Calculated properties

Pt4Zn3Ga (I4/mmm), (100) surface, 10.0 Å film | HISS | computed energy band gap 0.0 eV
Hg3S2Se (Cc), (010) surface, 19.0 Å film | rMS-RPBEl | conduction band minimum below the vacuum level 5.1 eV
trigonal SnPt₂Se₆ (P3̄1m, no. 162), nanosheet, number of layers: 1 | HSEsol | computed E_g (direct) 2.454 eV | hole effective mass (harmonic mean over directions) 0.511 m_e
Sc2Cu5NiGe (Cm) | r2SCAN meta-GGA | E_form -0.3 eV atom⁻¹
orthorhombic Ni₂CuAl₄ (Amm2, no. 38) | r2SCAN meta-GGA | volume per atom 13 A^3/atom
cubic K₃CrH₆ (Fm3̄m, no. 225) | r2SCAN+rVV10 | highest spin moment of any atom 2.328 μB
orthorhombic Zr₂FeZn (Cmmm, no. 65) | r2SCAN meta-GGA | density of states within about 0.4 eV of the Fermi energy 0.693 states/eV per atom | spin polarisation near the Fermi level -0.90 % | highest spin moment of any atom 1.817 μB
orthorhombic SrAl₂S₄ (Cccm, no. 66) | r2SCAN meta-GGA | E_form -1.7 eV atom⁻¹